| compound | system | theory | remark | result |
|---|---|---|---|---|
| Si(100)-(2×1), with one H on each dimer atom | reaction Si-H* + SiH3(NSi2H6) → Si-SiH3* + disilazane, 1.18 nm² cell | r2SCAN+rVV10 | this method missed its lab check on barriers | activation barrier (from the adsorbed state) 1.66 eV; transition-state energy (relative to the separated reactants) 1.24 eV |
| Si0.5Ge0.5(100)-(2×1) with the dangling bond of each dimer atom saturated by one H | reaction Ge-H* + SiMe3(NMe2) → Ge-SiMe3* + HNMe2 (SiMe3(NMe2) = (dimethylamino)trimethylsilane), supercell area of 1.22 nm² | r2SCAN+rVV10 | this method missed its lab check on barriers; one random arrangement of the alloy | activation barrier (from the adsorbed state) 0.90 eV; transition-state energy (relative to the separated reactants) 0.43 eV |
| α-cristobalite SiO2(101) surface with a single-silanol density of 4.9 nm⁻² | reaction O-Hf(NEtMe)3* + AcOH → O-Hf(NEtMe)2(OAc)* + HNEtMe (co-reactant's ligand exchange; following O-H* + Hf(NEtMe)4 → O-Hf(NEtMe)3* + HNEtMe; the grafted Hf is bonded to one O and one OH of the surface), surface supercell of 1.63 nm² | RPBE//r2SCAN+rVV10 | r2SCAN+rVV10 missed its lab check on barriers; a higher saddle may lie on the way; the saddle may be that of another motion | activation barrier (from the adsorbed state) 0.74 eV; transition-state energy (relative to the separated reactants) 0.52 eV |
| β-Si3N4(0001) surface with 6.0 NH2/nm² and 6.0 NH/nm² | reaction N-H* + MoCl5 → N-MoCl4* + HCl (first ligand exchange), surface supercell of 1.50 nm² | RPBE//r2SCAN+rVV10 | r2SCAN+rVV10 missed its lab check on barriers; a lower path may exist | activation barrier (from the adsorbed state) 0.65 eV; transition-state energy (relative to the separated reactants) 0.60 eV; reverse barrier (from an intermediate) 0.25 eV |
| hydroxyl-covered α-Al2O3(0001) surface bearing 15.3 bridging OH groups nm⁻² | reaction O-H* + O-AlMe(OiPr)* → (O)2Al(OiPr)* + CH4 (later ligand exchange; following O-H* + AlMe2(OiPr) → O-AlMe(OiPr)* + CH4; the grafted Al is bonded to one O and one OH of the surface), surface supercell of 1.37 nm² | ωB97M-V//r2SCAN+rVV10 | r2SCAN+rVV10 missed its lab check on barriers | activation barrier 1.15 eV; reverse barrier (from the adsorbed products) 1.87 eV |
| AlN(0001)-2x2 (clean, with Al adatoms) | reaction Al(CH3)3(g) → Al(CH3)2* + CH3* (dissociative adsorption; Al(CH3)2 goes to the Al rest atom and CH3 to the Al adatom) at an adatom and the nearest rest atom (bare Al and bare Al), simulation cell of area 1.00 nm² | r2SCAN+rVV10 | this method missed its lab check on barriers; a lower path may exist; no saddle was found | activation barrier (from the start of the path) 0.00 eV |